Simulation summary

Cu (Fm-3m, #225), Mn_Cu-C_i pair, 108-site supercell, 3.08 Å apart, sharing 3 host neighbours, C beside 6 Cu by PBEsol on rescaled r2SCAN geometries (remark: not checked against measurements) → binding energy E_b (positive values indicate an attractive interaction) 0.030 eV